Compound	Functional	Remark	Static dielectric constant
57.1ZnO·24.2In$_{2}$O$_{3}$·18.6HfO$_{2}$ glass	r²SCAN	a learned potential made the glass	16.367
Si$_{0.92}$Al$_{0.08}$O$_{0.372}$N$_{1.059}$ glass	r²SCAN	a learned potential made the glass	7.860
Ge$_{26}$Te$_{5}$Se$_{69}$ glass	r²SCAN	a learned potential made the glass	8.545
50.9B$_{2}$O$_{3}$·24.6K$_{2}$O·24.6SiO$_{2}$ glass	r²SCAN	a learned potential made the glass	5.095
amorphous Si11Se81Te8	r²SCAN	a learned potential made the glass	8.714
91.3TiO$_{2}$·8.7Ga$_{2}$O$_{3}$ glass	r²SCAN	a learned potential made the glass	28.347
amorphous Ge45Si12Se25Te18	r²SCAN	a learned potential made the glass	18.991
83.5HfO$_{2}$·9.9Sc$_{2}$O$_{3}$·6.6ZrO$_{2}$ glass	r²SCAN	a learned potential made the glass	20.796